Simulation summary

formula  space group  method  bulk modulus B_0 [GPa]
Cs2As6Te  P1  r2SCAN+rVV10  10